{"compound": "bare Rh(111)", "system": "surface Rh atom (bonded to 9 Rh, and to Si of the adsorbate; level with the adsorbate-free surface's top heavy atom; one of 2 alike) beside the adsorbed product of the step SiH2Cl* → SiH2* + Cl* (earlier: SiH2Cl2 dissociates at its bond to Cl), coverage 1.01 per nm²", "method": "RPBE ΔSCF on r2SCAN+rVV10 geometries", "remark": "its lab check passed, but had no case like this; the product may have lower forms", "core-level Rh 3d5/2 binding energy (from the Fermi level, calibrated to one measured line) [eV]": 306.89, "core-level Rh 3d5/2 binding-energy shift (relative to the substrate's own line) [eV]": -0.33}